Measurements on Ca3Mn2Ge3O12 (garnet) find a Debye temperature of 480 K (calorimetric). According to r2SCAN+U, Ca$_{3}$Mn$_{2}$Ge$_{3}$O$_{12}$ garnet in I4$_{1}$/a has a phonon cut-off frequency ν$_{max}$ of 815 1/cm, an average phonon frequency ⟨ω⟩ of 377 1/cm, an equivalent Debye temperature for the first phonon frequency moment of 723 K, a largest gap in the vibrational density of states (VDOS) of 56 1/cm, a vibrational energy at 0 K of 70.1 meV/atom and a constant-volume specific heat capacity at 298 K of 0.584 J/(g K).